DFT results

- BaAu2ZnIn (I-4m2): r2SCAN mean Bader charge (Ba) 1.34 e, mean Bader charge (Au) -1.01 e, mean Bader charge (Zn) 0.25 e, mean Bader charge (In) 0.42 e
- RbAs₂S₄ (No. 2): r²SCAN+rVV10 mean Bader charge (Rb) 0.83 e, mean Bader charge (As) 0.89 e, mean Bader charge (S) -0.65 e